Simulation summary

Q: What does ωB97X-D3(BJ) give for gaseous SeCl(SMe)⁺ (doublet, cation of: chloro(methanethiolato)selenium)?
A: The r(Se-Cl) is 2.089 Å, the r(Se-S) is 2.114 Å and the Cl-Se-S bond angle is 99 °.

Q: What does ωB97M-V//ωB97X-D3(BJ) give for dissociative electron ionisation of an isolated TeHCl molecule giving neutral TeH, Cl⁺ and 2 outgoing electrons (remark: not checked against measurements)?
A: The minimum energy thermochemically required for the reaction at 0 K is 15.45 eV.

Q: What does DFT (LDA) give for polar orthorhombic (Pca21) HfO2 with Sc on 6.25% of the cation sites and compensating vacancies on 1.56% of the O sites ((111) film at -1% biaxial strain, one quasi-random Hf30Sc2O63 cell, single domain, axis 1 the long one and 3 along the polarization as counted from fluorite) (remark: not checked against measurements)?
A: The C44 is 91 GPa, the C55 is 98 GPa and the C66 is 136 GPa.

Task: estimate the DD-PBE0 on HSE06 geometries result for the vacancy–nitrogen complex (V_Zn–N_O) in monoclinic InGaZnO4 (P2/m, #10) (Ga and Zn ordered in rows, charge -2, spin 1/2, on the O site with 2 Ga and 2 Zn at a mean 2.03 Å, about Cs symmetry, nucleus: In with 6 O at 2.14 to 2.23 Å, 3.1 Å from the atom with the most spin).
Answer: ¹¹⁵In nuclear quadrupole coupling constant 154 MHz and Voronoi spin population of the atom 0.000 electrons

Q: What does ωB97M-V without VV10//ωB97X-D3(BJ) give for gaseous ReF (name: rhenium monofluoride) (remark: not checked against measurements; a ground state's spin is unsure)?
A: The electronic contribution to the mean static polarizability is 8.50 Å^3.

Q: What does r2SCAN with HSE06 band edges give for interstitial B in HfSiO4 (I41/amd) (remark: a lower state may be missing; a charge may not be stable; such peaks were too low in GaN)?
A: The emission peak energy for radiative hole capture in charge state -2 is 4.20 eV.

Task: estimate the r2SCAN+rVV10 result for H2O adsorbed on α-cristobalite SiO2(101) with 2.4 OSiMe3 and 2.4 OH per nm² (coverage 0.61 per nm², intact) (remark: not checked against measurements; one of several forms of this termination).
Answer: adsorption energy E_ads (negative = exothermic) -0.82 eV

Q: What does ωB97M-V//ωB97X-D3(BJ) give for the gas-phase dissociative ionization e⁻ + Si(SiMe3)Cl3 → SiCl3 + SiMe3⁺ + 2 e⁻ (remark: not checked against measurements)?
A: The minimum energy thermochemically required for the reaction at 0 K is 9.71 eV.

Task: estimate the r2SCAN+rVV10 result for a Ti atom (in C4H12N2Ti; bonded to 2 N, and to 4 Ru of the surface) of the adsorbed product of the step Ti(NMe2)3* → Ti(NMe2)2* + NMe2* (earlier: Ti(NMe2)4 dissociates at its bond to NMe2) on clean Ru(0001) (at a coverage of 0.99/nm²) (remark: the product may have lower forms).
Answer: d_min(Ti–N) 1.94 Å, longest Ti-N bond distance 2.04 Å, min. Ti-Ru bond length (to surface) 2.40 Å, largest Ti(adsorbate)–Ru(surface) bond distance 3.33 Å and vertical offset Δz from the highest non-H atom of the pre-adsorption surface 2.0 Å

Q: What does CCSD(T)//ωB97X-D3(BJ) give for the gas-phase ion-pair formation e⁻ + RuMe(CO)2 → RuMe(CO)⁻ + CO⁺ + e⁻ (remark: not checked against measurements; a ground state's spin is unsure)?
A: The minimum energy thermochemically required for the reaction at 0 K is 14.34 eV.

Task: estimate the rev-vdW-DF2 result for AlH2* + CuI* → AlH2I* + Cu* on θ-CuAl2(001) (Al termination) (remark: this method missed its lab check; the surface itself rearranges).
Answer: activation energy E_a (reference: reactants adsorbed separately) 0.49 eV

Q: What does RPBE//rev-vdW-DF2 give for the reaction Si2H6* → SiH3SiH2* + H* on Mo(110) precovered with 4.5 N(CH3)2 per nm² (1.12 nm² cell) (remark: it may split as it lands; the saddle is mainly another motion than the bond's breaking; the reactant is unbound in this method, so this means little)?
A: The activation barrier relative to the adsorbed reactant is 1.64 eV.

Task: estimate the CCSD(T)//ωB97X-D3(BJ) result for the electron-induced heterolytic cleavage MoF3Cl → MoF3⁺ + Cl⁻ in the gas phase (remark: not checked against measurements).
Answer: minimum energy thermochemically required for the reaction at 0 K 9.25 eV

Task: estimate the DFT-PBEsol result for Ir/Cu(111) (single adatom, 1.5% biaxial compression) (remark: the same calculation in r2SCAN+rVV10 missed its lab check on metal adatoms).
Answer: adsorption energy relative to the free atom (negative = bound) -4.886 eV

Task: estimate the r2SCAN-D4//ωB97X-D3(BJ) result for the gas-phase dissociation GeMe3(dmae) → GeMe3 + dmae (dmae: 2-dimethylaminoethoxo) (remark: not checked against measurements).
Answer: BDE at 0 K 3.55 eV

Task: estimate the ωB97M-V//ωB97X-D3(BJ) result for gaseous CrCp2 (name: bis(cyclopentadienyl)chromium).
Answer: change in electronic energy from triplet to quintet 0.19 eV

Q: What does DFT (LDA) give for a bilayer of WSSe (S-W-Se from the bottom) in AbA BaB stacking (atomic planes listed from the bottom, A/B/C for anions and a/b/c for cations) (remark: not checked against measurements)?
A: The vacuum-aligned VBM (upper-side vacuum) is -4.618 eV and the energy of the conduction band bottom with the top-side vacuum level set to zero is -3.590 eV.

Task: estimate the ωB97M-V//ωB97X-D3(BJ) result for the gas-phase ion-pair formation e⁻ + Si(NMe2)(OMe) → Si(OMe)⁺ + NMe2⁻ + e⁻ (remark: not checked against measurements).
Answer: minimum energy thermochemically required for the reaction at 0 K 9.56 eV

Q: What does r2SCAN+rVV10 give for an inhibitor layer of pyridine (bound by pyridine → C5H4N* + H*) on bare TiSi2(001) in the C54 phase (1.57 nm² surface unit cell) (remark: this method missed its lab check on layers' densities and losses; the slab has a lower form)?
A: The coverage-dependent reaction energy per added molecule (3.8 to 4.5 molecules per nm²) is 0.28 eV.

Q: What does r2SCAN on HSE06 geometries give for the hydrogen–hydrogen complex (H_i–H_i) in m-ZrO2 (charge -1, spin 1/2, about C1 symmetry, nucleus: Zr with 7 O at 2.04 to 2.31 Å, 4.01 Å from the atom with the most spin) (remark: not checked against measurements; this charge is never the stable one)?
A: The C_Q(⁹¹Zr) is -26.8 MHz.

Q: What does transition-state theory with Eckart tunneling on ωB97M-V//ωB97X-D3(BJ) give for the gas-phase insertion WH2Cp2 + SiH2 → WH(SiH3)Cp2 (remark: this method missed its lab check on rates; in ωB97M-V at 300 °C it's limited by collisions, so only an upper bound; overstated, as the saddle lies below the reactants; may be far slower at low pressure)?
A: The log₁₀ reaction probability per collision (100 °C, high-pressure limit) is 0.0, the log₁₀ reaction probability per collision (200 °C, high-pressure limit) is 0.0, the log₁₀ reaction probability per collision (300 °C, high-pressure limit) is -0.1 and the log₁₀ reaction probability per collision (400 °C, high-pressure limit) is -0.5.

Q: What does hybrid DFT (HSE06) give for an interstitial rhodium atom in diamond cubic Si (Fd-3m, #227) (μ_tot(q = +1) = 2 μB, μ_tot(q = 0) = 1 μB)?
A: The (+/0) donor level above the valence band is 0.17 eV and the (+/0) donor level below the conduction band is 0.97 eV.

Q: What does r2SCAN with HSE06 band edges give for an interstitial iron atom in sinoite (Si2ON2) (remark: a lower state may be missing; an unsure finite-size correction; such peaks were too low in GaN)?
A: The luminescence band maximum for radiative capture of an electron by the defect with charge +2 is 3.30 eV.

Task: estimate the transition-state theory on r2SCAN+rVV10 result for the reaction [C5H7O2]* + Hf(OtBu)4 → OtBu* + [C5H7O2]Hf(OtBu)3* (Hf(OtBu)4 = tetrakis(tert-butoxo)hafnium) at a full inhibitor layer of acetylacetone (enol) (bound by Hacac → C5H7O2* + ½ H2; 2.7 per nm²) on clean W(110) (surface cell area 1.48 nm², p = 10 Pa) (remark: not checked against measurements; from a constrained structure, not a true saddle; with estimated vibrations).
Answer: log10 of the prefactor of the reaction from the adsorbed state in s⁻¹ at 250 °C 9.7 and base-10 logarithm of the unimolecular rate constant from the adsorbed state in s⁻¹ at 250 °C -41.7